## As1 B1 Ga1 N1 [P-6m2], +1% biaxial (0001) strain at constant perpendicular cell length
LDA results
energy difference ΔE with respect to the unstrained lattice: 5.074 meV/atom
average in-plane normal stress (+ tensile, − compressive): 5.114 GPa

## Ca1 Fe2 S4 [I4/m]
HSE03 results
remark: without LO-TO splitting
top zone-centre optical mode: 391 cm⁻¹

## Au1 Ca2 Ni3 [R-3m]
vdW-DF-C09 results
mean density of states in a window of roughly ±0.2 eV centred on EF: 0.819 states/eV per atom

## Bi1 Cs1 Li4 Rb1 Sb1 [Pmm2]
LDA results
effective mass of electrons: 0.16 m_e

## Mg1 O6 Sc2 Si1 [R3]
vdW-DF-C09 results
remark: doubtful
harmonic average of the effective mass of holes over crystal directions: 2.012 m_e

## K1 Rb1 S5 [Cm], at p = 3 GPa
PBEsol results
remark: doubtful
low-frequency dielectric constant: 6.7

## In5Al2As4P3 [R3m], +4.5% shear strain between [1-100] and [0001]
PBEsol results
remark: without LO-TO splitting
top zone-centre optical mode: 426 cm⁻¹

## Ba2 Nb1 O6 Zr1 [Fm-3m], at p = 6 GPa
r2SCAN+SOC results
mean density of states in a window of roughly ±0.2 eV centred on EF: 0.209 states/eV per atom

## BaCu2SiSe2Te2 [C2]
r2SCAN+D3(BJ)-ATM results
V/N: 27.0 Å^3/atom

## Ce3 Cr1 N1 [Pm-3m], at the lattice parameters of Ce3AlN
MACE-MPA-0 (machine-learned potential) results
lowest q = 0 optical phonon frequency ν_opt (minus sign if imaginary): 58.74 cm⁻¹

## YTlSSe [P-6m2], -3.6% uniaxial strain along [0001], other dimensions held
r2SCAN results
lowest q = 0 optical phonon frequency ν_opt (minus sign if imaginary): 38.91 cm⁻¹
orientationally averaged electronic relative permittivity εr,∞: 7.095
directionally averaged long-wavelength refractive index: 2.664
signed birefringence (nε − nω): 0.105

## Bi1 Sb3 Ti2 [Fmm2]
HSE06 results
theoretical energy gap: 0.00 eV

## Au1 Sr2 [Pnnm]
PBEsol results
mean density of states in a window of roughly ±0.2 eV centred on EF: 0.582 states/eV per atom

## La1 Re1 Si2 [Cmcm]
SevenNet-0 (machine-learned potential) results
remark: without LO-TO splitting
top zone-centre optical mode: 310 cm⁻¹

## CdZn2Te3 [Cc], +1.5% biaxial strain in the (001) plane
PBEsol results
remark: without LO-TO splitting
top zone-centre optical mode: 176 cm⁻¹

## Mo3 Nb1 Se2 Te6 [P3m1]
r2SCAN+rVV10 results
mean density of states in a window of roughly ±0.4 eV centred on EF: 0.215 states/eV per atom
degree of spin polarisation around EF: -14.44 %
highest spin moment of any atom: 0.543 Bohr magnetons

## GaAsO4 [Cmmm]
vdW-DF-cx results
harmonic average of the effective mass of holes over crystal directions: 1.292 m_e

## Ni6GaAs [P4/mmm]
PBEsol results
remark: doubtful
ab-plane electron-phonon resistivity at room temperature: 41.75 μΩ cm
phonon-limited resistivity along the c axis at room temperature: 42.97 μΩ cm
electron-phonon coupling strength λ: 0.127
electron mean free path at room temperature: 7.137 nm

## Al1 Cu2 Rh1 [P4/mmm]
LDA (VWN) results
mean density of states in a window of roughly ±0.2 eV centred on EF: 0.240 states/eV per atom
⟨vF⟩: 6.456 10⁵ m/s

## AlIn3P3Sb [Pm], +2.4% uniaxial strain along [100]
r2SCAN+SOC results
V/N: 26.6 Å^3/atom

## C3 Nb2 Ta1 [P-6m2], at the lattice parameters of TaMo2C3
r2SCAN results
mean density of states in a window of roughly ±0.4 eV centred on EF: 0.659 states/eV per atom

## Hf2N [P-3m1]
TM results
theoretical energy gap: 0.00 eV

## InGa3Al4P8 [R3m]
PET-OMat-S (machine-learned potential) results
C44: 39.96 GPa
Poisson's ratio (Hill): 0.253
estimated Vickers hardness (empirical correlation): 6.805 GPa
polycrystalline longitudinal sound velocity: 6.448 km/s
vt (polycrystal): 3.708 km/s
elastic Debye temperature θD: 440.8 K

## BaMg3SnN4 [Cm]
SCAN results
effective mass of electrons: 0.24 m_e